Computed values

compound & space group & case & functional & remark & result \\
\hline
In-Ga-Zn oxide (amorphous, 3:1:1 metal atomic ratio) & - & O atom (bonded to 3 In and 1 Zn; 3.06 Å from the defect) at an O vacancy holding one H (charge -1; as H on metal; the missing O was bonded to 3 In and 1 Ga; nearest metals Ga at 1.7 Å, In at 2.4 Å, In at 2.6 Å, In at 2.9 Å and In at 3.4 Å) & HSE06 on r²SCAN geometries & such values missed their lab check; a learned potential made the glass; it may ionize in a larger cell; metals trap two of the electrons, and in HSE06 such forms are almost never as stable as charge +1; includes a lasting rearrangement of the glass & quadrupole coupling C_Q of ¹⁷O -2.49 MHz \\
vapor-phase elimination of atomic Br from TaBr2 to give TaBr & - & - & PBE0-D3(BJ)//ωB97X-D3(BJ) & not checked against measurements; includes a large, rough spin-orbit shift; a ground state's spin is unsure & bond dissociation energy at 0 K 4.65 eV \\
free pair of neutral zirconium and indium atoms & - & most stable electronic state found, E = 0 for the dissociated atoms & scalar-relativistic r²SCAN & not checked against measurements & interaction energy (0.3 Å apart) 11467.1 eV; interaction energy (0.35 Å apart) 7881.6 eV; interaction energy (0.4 Å apart) 5443.3 eV; interaction energy (0.45 Å apart) 3861.4 eV; interaction energy (0.5 Å apart) 2837.4 eV; interaction energy (0.6 Å apart) 1637.0 eV \\
platinum(II,IV) oxide (Pt3O4) & Pm-3n, #223 & crystal structure from r2SCAN & hybrid DFT (HSE06) & - & product ρλ of resistivity and mean free path (constant mean free path) 17.9 ×10⁻¹⁶ Ω m² \\
gas-phase oxidative addition of CH4 to Ru(CO)4 to form RuH(CH3)(CO)4 & - & - & transition-state theory with Eckart tunneling on r²SCAN-D4//ωB97X-D3(BJ) & the same calculation in ωB97M-V missed its lab check on rates; may be far slower at low pressure & log10 of the rate constant in cm³ molecule⁻¹ s⁻¹ (100 °C, high-pressure limit) -20.7; log10 of the rate constant in cm³ molecule⁻¹ s⁻¹ (200 °C, high-pressure limit) -19.1; log10 of the rate constant in cm³ molecule⁻¹ s⁻¹ (300 °C, high-pressure limit) -18.0; log10 of the rate constant in cm³ molecule⁻¹ s⁻¹ (400 °C, high-pressure limit) -17.2 \\
reaction CH3N* → CH2N* + H* on Si-terminated ZrSi2(021) (axes c < a < b) & - & - & rev-vdW-DF2 & - & C-H distance in the transition state (breaking bond) 1.63 Å; magnitude of the transition state's imaginary frequency (rigid slab) 914 cm-1; net Bader charge on the adsorbate in the transition state -1.51 e; zero-point correction to the forward barrier -0.17 eV \\
α-cristobalite SiO2(101) with 4.9 F per nm² & - & - & r²SCAN+rVV10 & a thin slab's edges, which may be those of its other face & valence band maximum relative to the vacuum level -9.39 eV; conduction band minimum relative to the vacuum level -2.31 eV \\
ZrO2:Ce (Pca2₁, Ce on 6.25% of cation sites) & - & mechanically free, single SQS configuration Zr30Ce2O64, uniform polarization flip, spacer layers turn polar and polar layers turn into spacers & r²SCAN+rVV10 & - & mean travel of the anions relative to the cations 0.557 Å; effective charge of an anion over its travel -1.96 e \\
amorphous HfO2 with 6.7 OH/nm² & - & (cyclopentadienyl)tris(dimethylamido)hafnium adsorbed on a full inhibitor layer of acetylacetone (enol) (bound by Hacac + OH* → C5H7O2* + H2O; 3.3 per nm²), less one molecule per cell,, A = 1.19 nm² per cell & r²SCAN+rVV10 & one patch of a glass that a learned potential made & shortest distance from the molecule's H to an inhibitor's H 2.11 Å; height of the precursor's Hf above the undisturbed layer's top heavy atom 2.2 Å; net Bader charge of the adsorbed molecule 0.00 e \\
gaseous InCl(NMe2)2⁻ & - & doublet, anion of: chlorobis(dimethylamido)indium & ωB97X-D3(BJ) & - & Hirshfeld charge on the In atom 0.29 e; Hirshfeld charge on the Cl atom -0.45 e; least positive Hirshfeld charge on one dimethylamido ligand -0.43 e; most positive Hirshfeld charge on one dimethylamido ligand -0.41 e; Hirshfeld spin population on the In atom 0.67; Hirshfeld spin population on the Cl atom 0.07 \\
amorphous Al2O3 with 7.2 OH/nm² & - & reaction MoCl5 → MoCl4* + Cl* at a full inhibitor layer of iodoethane (bound by EtI + H* → C2H5* + HI; 4.5 per nm²), less one molecule per cell,, 1.11 nm² supercell, gas pressure 10 Pa & transition-state theory on rev-vdW-DF2//r²SCAN+rVV10 & not checked against measurements; a higher saddle may lie on the way; a product has no bond to the surface, and might desorb; a surface atom is drawn up, over an unknown barrier; an unconfirmed saddle; one patch of a glass that a learned potential made; other bonds change too; the product can fall back, so it assumes a further step that takes 1 s; the slab has a lower form; with estimated vibrations & log10 of the net rate per site in s⁻¹, ignoring competing reactions (250 °C) -0.2; log10 of the net rate per site in s⁻¹, ignoring competing reactions (400 °C) -2.4; log10 of the net rate per site in s⁻¹, ignoring competing reactions (550 °C) -4.4 \\
TiN (100), bare & - & tetrakis(dimethylamido)molybdenum adsorbed on a full inhibitor layer of acetic acid (bound by AcOH → C2H3O2* + ½ H2; 5.6 per nm²), A = 1.78 nm² per cell & rev-vdW-DF2//r²SCAN+rVV10 & not checked against measurements; its electronic state is in doubt & molecular adsorption energy (negative if bound) -0.43 eV \\
orthorhombic Ni3Sb & - & cell chosen so that a < b & PBEsol + Boltzmann transport & the same calculation in r2SCAN missed its lab check & phonon-limited resistivity at 373 K (along a) 10.8 μΩ cm; phonon-limited resistivity at 373 K (along b) 19.3 μΩ cm; phonon-limited resistivity at 373 K (along c) 14.6 μΩ cm; phonon-limited resistivity at 373 K (averaged over directions) 14.1 μΩ cm \\
Zr on Mo's site beside a vacancy of S in free-standing monolayer 2H-MoS2 & - & - & r²SCAN+rVV10 & - & most stable charge with Fermi level in mid gap -1 e \\
a single C adatom on Ti(0001) & - & - & r²SCAN+rVV10 & not checked against measurements; the adatom is metastable, as it's lower once it enters or rearranges the surface & adsorption energy from the free atom (negative if bound) -8.115 eV \\
NH2- and H-passivated Si(100)-2×1 (one of each per dimer, NH2 lining one side of the row and H the other) & - & surface N atom (bonded to H and Si, and to Hf of the adsorbate; level with the adsorbate-free surface's top heavy atom) beside the adsorbed product of the step N-H* + Hf(NEtMe)4 → N-Hf(NEtMe)3* + HNEtMe, at a coverage of 0.85/nm² & r²SCAN on r²SCAN+rVV10 geometries & the product may have lower forms & Bader charge of N (ground state) -1.79 e; Bader charge of N (with the core hole, counting its charge) -1.48 e \\